{"compound": "Tl2MnScO6", "space_group": "P1", "method": "r2SCAN meta-GGA", "conduction-band effective mass [m_0]": 0.47}
{"compound": "CsTlHfF6", "space_group": "P312", "method": "r2SCAN meta-GGA", "Hf 5d PDOS per atom integrated over occupied states": 1.5, "VBM-referenced center of mass of the occupied Hf 5d partial DOS [eV]": -3.32, "F 2p PDOS per atom integrated over occupied states": 5.6, "VBM-referenced center of mass of the occupied F 2p partial DOS [eV]": -2.31}
{"compound": "MoRu3", "space_group": "Pmmn", "method": "HSE06 hybrid DFT", "theoretical electronic band gap [eV]": 0.0}
{"compound": "MoRu3P2", "space_group": "Pmc2_1", "method": "r2SCAN meta-GGA", "perceptual lightness L*": 81, "a* (CIELAB colour)": -1, "color parameter b*": 4, "C* (CIELAB color)": 4}
{"compound": "K3Cr2HfSe6", "space_group": "C2/m", "method": "r2SCAN+rVV10", "saturation magnetisation μ_0M_s [T]": 0.28, "electron spin polarisation at εF [%]": 100}
{"compound": "gallium antimonate (GaSbO4)", "space_group": "Cmmm", "method": "r2SCAN meta-GGA", "electron DOS mass mde [m_0]": 0.25, "effective density of states in the conduction band at 300 K [per cm³]": 3.1e+18, "energy distance from the lowest conduction band to the next [eV]": 4.14, "hole effective mass [m_0]": 1.5, "mh* (DOS) [m_0]": 1.4, "NV (300 K) [per cm³]": 4.4e+19}
{"compound": "KBaNbS4", "space_group": "Pnma", "method": "r2SCAN+rVV10 shifted to the HSE06 gap", "index of refraction for a-polarized light (589 nm)": 2.41, "RI at 589 nm (along b)": 2.48, "refractive index for 589 nm light polarised parallel to the c-axis": 2.45}
{"compound": "BiPaMoO6", "space_group": "P-31c", "method": "r2SCAN meta-GGA", "electron DOS mass mde [m_0]": 10, "effective density of states in the conduction band at 300 K [per cm³]": 7.9e+20, "CB1–CB2 separation within the CBM spin channel [eV]": 0.59, "hole effective mass [m_0]": 15, "mh* (DOS) [m_0]": 11, "NV (300 K) [per cm³]": 8.7e+20}
{"compound": "MgMnF5", "space_group": "P-1", "method": "r2SCAN+U", "electron mass 10° off the [110] direction [m_0]": 1.5, "electron mass 13° off the [1−10] direction [m_0]": 4.7}
{"compound": "Tl2TeBr2Cl4", "space_group": "I4/m", "method": "r2SCAN+rVV10", "in-plane (ab) electron effective mass [m_0]": 1.1, "c-axis electron effective mass [m_0]": 0.51}
{"compound": "Y4GaSbN", "space_group": "Cmcm", "method": "r2SCAN meta-GGA", "EFG Vzz (Ga) [×10²¹ V/m²]": -2.55, "Ga quadrupolar asymmetry parameter ηQ": 0.07, "modulus of the gallium nuclear quadrupole coupling e²Qq/h [MHz]": 10.6, "highest nuclear quadrupole resonance frequency of gallium [MHz]": 5.28, "EFG Vzz (Sb) [×10²¹ V/m²]": -7.35, "Sb quadrupolar asymmetry parameter ηQ": 0.29}
{"compound": "RhUS3", "space_group": "Pnma", "method": "r2SCAN meta-GGA", "interband imaginary permittivity ε″ at 0.5 eV": 24, "interband imaginary permittivity ε″ at 0.75 eV": 21, "interband imaginary permittivity ε″ at 1 eV": 12, "interband imaginary permittivity ε″ at 1.25 eV": 10, "interband imaginary permittivity ε″ at 1.5 eV": 12, "interband imaginary permittivity ε″ at 2 eV": 12}
{"compound": "Fr2CrH4F10", "space_group": "P2_1/c", "method": "r2SCAN+U", "EFG Vzz (Fr) [×10²¹ V/m²]": 9.66, "Fr quadrupolar asymmetry parameter ηQ": 0.43, "EFG Vzz (Cr) [×10²¹ V/m²]": -10.2, "Cr quadrupolar asymmetry parameter ηQ": 0.34, "modulus of the chromium nuclear quadrupole coupling e²Qq/h [MHz]": 37.0, "highest nuclear quadrupole resonance frequency of chromium [MHz]": 18.8}
{"compound": "CsRb3O2", "space_group": "Pn-3m", "method": "r2SCAN+rVV10", "nearest-neighbour Cs–O distance [Å]": 2.95, "nearest-neighbour Rb–O distance [Å]": 2.95}
{"compound": "V3O5F", "space_group": "Pc", "method": "r2SCAN+U", "ΔHf [eV atom⁻¹]": -2.6}
{"compound": "Dy2Ir3Ge5", "space_group": "Ibam", "method": "r2SCAN meta-GGA", "interband imaginary permittivity ε″ at 0.5 eV": 62, "interband imaginary permittivity ε″ at 0.75 eV": 31, "interband imaginary permittivity ε″ at 1 eV": 20, "interband imaginary permittivity ε″ at 1.25 eV": 18, "interband imaginary permittivity ε″ at 1.5 eV": 19, "interband imaginary permittivity ε″ at 2 eV": 13}